Computed values

With LAK ΔSCF on r2SCAN geometries, we obtain for the nearest metal to an H on metal at interstitial H (charge -1) in InGaZnO₄ quenched into the amorphous state at 270 K ps⁻¹ (remark: not checked against measurements; a learned potential made the glass; without the cell's charged background, about 0.2 eV higher per unit of positive charge; some sites include a lasting rearrangement of the glass; most sites probably have a lower form) a core-level Ga 2p binding-energy shift (relative to its element's mean in the defect-free film, mean over 12 sites where that is Ga) of -0.29 eV, a core-level Ga 2p binding-energy shift (relative to its element's mean in the defect-free film, lowest of 12 sites where that is Ga) of -0.63 eV, a core-level Ga 2p binding-energy shift (relative to its element's mean in the defect-free film, highest of 12 sites where that is Ga) of 0.18 eV, a core-level Ga 2p binding-energy shift (relative to its element's mean in the defect-free film, mean over the 5 sites where it's bonded to 3 O and 1 H) of -0.27 eV, a core-level Ga 2p binding-energy shift (relative to its element's mean in the defect-free film, mean over the 7 sites where it's bonded to 4 O and 1 H) of -0.31 eV and a core-level In 3d binding-energy shift (relative to its element's mean in the defect-free film, mean over 6 sites where that is In) of -0.05 eV.